Simulation summary

| Formula | Space group | System | Theory | Result | experiment |
|---|---|---|---|---|---|
| alpha-thallium metal | - | - | DFT (PBEsol) | mean distance to the nearest neighbour 3.378 Å; lattice constant a 3.491 Å; lattice constant c 5.422 Å; mean distance from the Tl site to its 12 nearest neighbours 3.434 Å | a = 3.46, c = 5.53 Å (hexagonal) |
| SnReSSe3 | P3m1 | biaxially strained by -3% in the (0001) plane, cell otherwise fixed | PBE+D3(BJ) | mean distance to the nearest neighbour 2.577 Å; shortest distance from S to its first shell of neighbours 2.403 Å; longest distance from S to its first shell of neighbours 2.403 Å | - |
| rhombohedral gallium trifluoride | - | at the lattice parameters of CrF3 | DFT (PBEsol) | mean distance to the nearest neighbour 1.900 Å; mean distance from the Ga site to its 6 nearest neighbours 1.900 Å | - |
| Sc3GaN4 | R-3m | at the lattice parameters of Sc3InN4 | DFT (PBEsol) | mean distance to the nearest neighbour 2.249 Å; mean distance from the Ga site to its 6 nearest neighbours 2.216 Å | - |
| Sc2Se2Te | - | sheet | DFT-LDA | mean distance to the nearest neighbour 2.649 Å; height between the outermost atoms 6.378 Å; lattice constant a 3.889 Å; mean distance from the Sc site to its 3 nearest neighbours 2.570 Å | - |
| SnPbSi | Pm | at the lattice parameters of SnGeSi | DFT (PBE) | mean distance to the nearest neighbour 2.791 Å; mean distance from the Pb site to its 4 nearest neighbours 3.174 Å | - |
| NbSSe | - | sheet | DFT (PBE) | mean distance to the nearest neighbour 2.523 Å; height between the outermost atoms 3.231 Å; lattice constant a 3.409 Å; mean distance from the Nb site to its 6 nearest neighbours 2.548 Å | - |
| La3Al3N2O6 | Cm | +2.4% uniaxial strain along [001], other dimensions held | DFT (PBEsol) | mean distance to the nearest neighbour 1.925 Å; shortest distance from Al to its first shell of neighbours 1.692 Å; longest distance from Al to its first shell of neighbours 1.933 Å | - |
| cubic Laves phase ZrV2 | - | biaxially strained by +1% in the (110) plane, cell otherwise fixed | DFT (PBEsol) | mean distance to the nearest neighbour 2.721 Å; shortest distance from V to its first shell of neighbours 2.565 Å; longest distance from V to its first shell of neighbours 2.590 Å | - |
| HfSSe | - | sheet, +1% biaxial strain in its plane | DFT (r2SCAN) | mean distance to the nearest neighbour 2.586 Å; height between the outermost atoms 3.241 Å; shortest distance from Se to its first shell of neighbours 2.664 Å; longest distance from Se to its first shell of neighbours 2.688 Å | - |
| vanadium diarsenide | P6222 | at the lattice parameters of VSi2 | DFT (PBEsol) | mean distance to the nearest neighbour 2.477 Å; mean distance from the As site to its 10 nearest neighbours 2.558 Å | - |
| TaVO5 | P21/m | +2.4% biaxial strain in the (001) plane, other dimensions held | DFT (PBEsol) | mean distance to the nearest neighbour 1.800 Å; shortest distance from V to its first shell of neighbours 1.587 Å; longest distance from V to its first shell of neighbours 1.985 Å | - |
| RbMnSb | P4/nmm | at the lattice parameters of CsMnSb | DFT (PBEsol) | mean distance to the nearest neighbour 3.012 Å; mean distance from the Rb site to its 18 nearest neighbours 4.135 Å | - |
| HfSn2Se6 | - | sheet | DFT (PBEsol) | mean distance to the nearest neighbour 2.691 Å; height between the outermost atoms 3.163 Å; lattice constant a 6.571 Å; mean distance from the Sn site to its 6 nearest neighbours 2.709 Å | - |
| tungsten monophosphide | Pnma | at the lattice parameters of FeP | DFT (PBEsol) | mean distance to the nearest neighbour 2.278 Å; mean distance from the W site to its 6 nearest neighbours 2.300 Å | - |
| CuCdSe2 | R3m | at the lattice parameters of CuZnSe2 | DFT (r2SCAN) | mean distance to the nearest neighbour 2.362 Å; mean distance from the Cd site to its 4 nearest neighbours 2.525 Å | - |
| SnGe | C2/m | biaxially strained by +4.5% in the (010) plane, cell otherwise fixed | DFT (PBEsol) | mean distance to the nearest neighbour 2.776 Å; shortest distance from Sn to its first shell of neighbours 2.884 Å; longest distance from Sn to its first shell of neighbours 3.593 Å | - |
| GeSi5N8 | I-4 | +3% biaxial strain in the (001) plane, other dimensions held | DFT (PBE) | mean distance to the nearest neighbour 1.792 Å; shortest distance from N to its first shell of neighbours 1.774 Å; longest distance from N to its first shell of neighbours 1.883 Å | - |
| AlBP2 | - | sheet | DFT (PBEsol) | mean distance to the nearest neighbour 1.962 Å; height between the outermost atoms 0.000 Å; lattice constant a 3.477 Å; lattice constant b 6.316 Å; mean distance from the P site to its first shell of neighbours 1.910 Å | - |
| TaNbN2 | Imm2 | biaxially strained by +3% in the (001) plane, cell otherwise fixed | DFT (PBEsol) | mean distance to the nearest neighbour 2.259 Å; shortest distance from Nb to its first shell of neighbours 2.266 Å; longest distance from Nb to its first shell of neighbours 2.290 Å | - |
| W3GeSi5 | Fmm2 | biaxially strained by +4.5% in the (001) plane, cell otherwise fixed | DFT (PBEsol) | mean distance to the nearest neighbour 2.601 Å; shortest distance from Ge to its first shell of neighbours 2.598 Å; longest distance from Ge to its first shell of neighbours 2.763 Å | - |
| Ti2SiGe | Pmmm | biaxially strained by +1% in the (001) plane, cell otherwise fixed | DFT (PBE) | mean distance to the nearest neighbour 2.659 Å; shortest distance from Ge to its first shell of neighbours 2.659 Å; longest distance from Ge to its first shell of neighbours 2.938 Å | - |
| InAlO3 | R3m | at the lattice parameters of GaAlO3 | DFT (PBEsol) | mean distance to the nearest neighbour 1.856 Å; mean distance from the In site to its 6 nearest neighbours 2.091 Å | - |
| PbMoSe4 | P3m1 | on the lattice of SnMoSe4 | rev-vdW-DF2 | mean distance to the nearest neighbour 2.713 Å; mean distance from the Pb site to its 6 nearest neighbours 2.824 Å | - |